Calculated properties

Within DFT-r2SCAN, hexagonal Zr4AuC2P [P-6m2, No. 187] is found to have a Re ε_r at 633 nm wavelength of 3.6 and an imaginary part of the dielectric function at 633 nm of 6.6.

Within DFT-r2SCAN, orthorhombic TiTaP [Pnma, No. 62] is found to have a mean Bader basin volume V_Bader of Ti of 10.9 Å3, a mean Bader basin volume V_Bader of Ta of 16.3 Å3 and a mean Bader basin volume V_Bader of P of 18.9 Å3.